Simulation summary

crystal, space group, system, measured, functional, remark, result
reaction SiH3Cl* → SiH3* + Cl* on Si-terminated C54-TiSi2(111) precovered with 10.3 Cl per nm², -, 1.36 nm² cell, -, rev-vdW-DF2, "the layer has a lower arrangement that the search missed; the barrier may be too high, as the path starts above the reactants' lowest state; the surface itself rearranges; counts from the reactant's rearranged layer; the top may be too high, as its layer is in a higher form than the reactant's; may include a further rebuilding of the surface", Si-Cl distance in the transition state (breaking bond) 2.58 Å; magnitude of the transition state's imaginary frequency (rigid slab) 134 cm-1; net Bader charge on the adsorbate in the transition state -0.49 e; zero-point correction to the forward barrier -0.02 eV
gas-phase dissociative electron attachment e⁻ + AlMe2(OSiMe3) → AlMe(OSiMe3) + CH3⁻, -, -, -, r2SCAN-D4//ωB97X-D3(BJ), not checked against measurements, thermochemical threshold energy at 0 K 3.38 eV
Si₃₀C₁₀O₅₅H₃₀ supercell representing OSG (SiCOH) with 1 terminal methyl per 3 Si, -, "reaction Si-O + HCl → Si-Cl + H-O of one molecule with one Si-O bond, at one 1.63 Å bond picked for a low product, with the attacked Si bonded to 3 O and 1 C, and the leaving O to 2 Si at an angle of 151° to the bond", -, r2SCAN+rVV10, the glass is a bond-switching model, zero-point correction to the energy of the molecule beside the bond before it reacts (relative to the free gas and the empty glass) 0.06 eV; zero-point correction to the reaction energy (from the free gas and the empty glass) 0.13 eV
"single In adatom on free-standing monolayer h-BN with an H-terminated six-atom ring vacancy (6 rim atoms, one H each)", -, at the transition state for passing through, -, r2SCAN+rVV10, -, deformation energy of the sheet 1.21 eV
"Sn(NMe2)4 adsorbed on hydroxylated monoclinic HfO2(-111), with 2.3 terminal OH, 2.3 bridging OH and 2.3 H2O per nm²", -, "coverage 0.76 per nm², intact", -, ωB97M-V//r2SCAN+rVV10, "not checked against measurements; at best metastable, as a reacted form is lower in r2SCAN+rVV10; a bond of the surface opens", adsorption energy (negative if bound) -1.63 eV
adsorbed CH₂N on Pt(111), -, -, -, RPBE//rev-vdW-DF2, the same calculation in rev-vdW-DF2 missed its lab check, "formation energy (against CH4(g), NH3(g) and H2(g)) 2.42 eV"
CoSi₂ (331) surface, Fm3̄m, outer planes as cut: Si/Co/Si/Si at depths of 0.0/0.3/0.6/1.2 Å, CoSi2 (Fm-3m): work function = 4.4 eV, RPBE//rev-vdW-DF2, not checked against measurements, work function 4.78 eV
Os2Al3, I4/mmm, "Os on Al's site, site of multiplicity 4 and symmetry 4mm", -, r²SCAN, -, relaxation volume (125-site supercell) 2.8 Å³; Bader charge of the antisite Os atom -0.69 e; magnetic moment of the antisite Os atom 0.68 μB
2H-WSe2, P63/mmc, "Re on W's site, with the pure elements as reservoirs", -, r2SCAN+rVV10 with HSE06 band edges, not checked against measurements, formation energy with Fermi level in mid gap 1.22 eV; most stable charge with Fermi level in mid gap 1 e
α-AlF₃, R3̄c, -, formation enthalpy = -355.8 kcal/mol (298 K), optB88-vdW//rev-vdW-DF2, not checked against measurements, formation energy -3.79 eV/atom
cleavage of the MoCl₃–Cl bond in gas-phase MoCl₄, -, -, -, B2GP-PLYP-D3(BJ)//ωB97X-D3(BJ), not checked against measurements, bond dissociation energy at 0 K 3.49 eV
reactant complex (RC) for the ligand-exchange reaction In(CH₃)₃ + SiH₃N(CH₃)₂ → In(N(CH₃)₂)(CH₃)₂ + SiH₃CH₃ in the gas phase, -, singlet, -, ωB97X-D3(BJ), -, Si-C distance (bond that the reaction forms) 3.52 Å; Si-C Mayer bond order (bond that the reaction forms) 0.03
gas-phase reaction Ti(CH3)2Cp2 → Ti(CH2)Cp2 + CH4, -, -, -, ωB97M-V//PBE0-D3(BJ), not checked against measurements, reaction enthalpy at 298 K 89.6 kJ/mol
low-density amorphous InGaZnO₄ (5.53 g/cm³), -, "O atom (bonded to 4 In; to 3 In and 1 Ga without the defect; 2.97 Å from the defect) at interstitial H (charge -1; as H on metal; nearest metals In at 1.7 Å, Zn at 2.7 Å, In at 2.7 Å, Zn at 3.9 Å and Ga at 3.9 Å)", -, r²SCAN, such values missed their lab check; a learned potential made the glass; usually not the lowest form at this charge; includes a lasting rearrangement of the glass, quadrupole coupling C_Q of ¹⁷O -3.41 MHz; field-gradient asymmetry η 0.06
MoCp adsorbed on Si-terminated tetragonal MoSi2(112), -, -, -, RPBE//rev-vdW-DF2, the same calculation in rev-vdW-DF2 missed its lab check, "formation energy (against Mo(s), CH4(g) and H2(g)) 4.55 eV"
gaseous Fe(mmp)2, -, mmp: 1-methoxy-2-methyl-2-propoxo, -, PBE0-D3(BJ), -, shortest Fe-O distance (centre to ligand) 1.854 Å; longest Fe-O distance (centre to ligand) 2.197 Å; intrinsic atomic orbital charge on the central Fe 1.27 e; Bader charge on the central Fe 1.37 e